Ag2AsClTl2 (space group Pmn21), (100) surface, slab thickness = 9.2 Å by GGA-PBEsol → ionization potential 4.4 eV
ordered In0.5Ga0.5S (space group P3m1), 2D sheet, 1-layer-thick film by r2SCAN meta-GGA (remark: doubtful) → ionization potential 6.8 eV